Simulation summary

[Boltzmann equation in the hybrid HSE06] CsGaSBr2 (P-1), temperature: 300: average phonon linewidth-to-frequency ratio at 300 K from the Boltzmann transport equation with HSE06 = 24.19 %
[Boltzmann equation in the hybrid HSE06] NiCaSi2O6 (C2/c), temperature: 300: average phonon linewidth-to-frequency ratio at 300 K from the Boltzmann transport equation with HSE06 = 1.50 %, off-diagonal fraction κOD/κL at 300 K from phonon Boltzmann transport at the HSE06 level = 7.00 %